First-principles data

| Formula | System | Functional | Remark | Longitudinal sound speed along c at open circuit [km/s] |
|---|---|---|---|---|
| Mg-Ta co-doped wurtzite AlN with 16.7% Mg and 8.33% Ta on the cation sites | (0001) layer biaxially strained by -1%, one Al36Mg8Ta4N48 quasirandom cell, no configurational averaging | r2SCAN | not checked against measurements | 9.13 |
| wurtzite Al0.75Sc0.25N containing 16.7 at.% gadolinium relative to total cations | σ = 0, single SQS configuration, Al28Sc12Gd8N48 | PBEsol | - | 7.13 |
| wurtzite AlN containing 25 at.% antimony relative to total cations | σ = 0, single SQS configuration, Al36Sb12N48 | PBEsol | - | 7.86 |
| Be-Ti co-doped wurtzite GaN with 16.7% Be and 16.7% Ti on the cation sites | σ = 0, single SQS configuration, Ga32Be8Ti8N48 | PBEsol | not checked against measurements | 7.62 |
| Ca-Hf co-doped wurtzite AlN with 16.7% Ca and 16.7% Hf on the cation sites | (0001) layer biaxially strained by -2%, one Al32Ca8Hf8N48 quasirandom cell, no configurational averaging | LDA | not checked against measurements | 7.53 |
| Ca-Si co-doped wurtzite GaN with 12.5% Ca and 12.5% Si on the cation sites | σ = 0, single SQS configuration, Ga36Ca6Si6N48 | HSE06 | not checked against measurements | 7.87 |
| wurtzite AlN with B on 2.08% of the cation sites | stress-free, one quasi-random Al47BN48 cell | r²SCAN+rVV10 | - | 11.24 |
| wurtzite ZnO containing 25 at.% cadmium relative to total cations | (0001) layer biaxially strained by +1%, one Zn36Cd12O48 quasirandom cell, no configurational averaging | PBEsol | not checked against measurements; the gap is narrow, which makes responses unsure | 5.53 |
| wurtzite GaN containing 41.7 at.% scandium relative to total cations | (0001) layer biaxially strained by -2%, one Ga28Sc20N48 quasirandom cell, no configurational averaging | r²SCAN+rVV10 | not checked against measurements | 7.37 |
| Mg-Ti co-doped wurtzite AlN with 16.7% Mg and 16.7% Ti on the cation sites | (0001) layer biaxially strained by +2%, one Al32Mg8Ti8N48 quasirandom cell, no configurational averaging | r²SCAN+rVV10 | not checked against measurements | 8.81 |
| wurtzite AlN containing 41.7 at.% yttrium relative to total cations | σ = 0, single SQS configuration, Al28Y20N48 | PBEsol | - | 7.24 |
| wurtzite AlN with Y on 16.7% of the cation sites, with the dopants filling adjacent basal planes in turn | stress-free, Al40Y8N48 cell | r²SCAN+rVV10 | - | 9.44 |